DFT results

Task: estimate the DFT-PBE result for Cs2ClI (R-3m).
Answer: calculated widest band gap in the vicinity of the Fermi level 4.193 eV and calculated ε(lowest unoccupied) − ε(highest occupied) 4.193 eV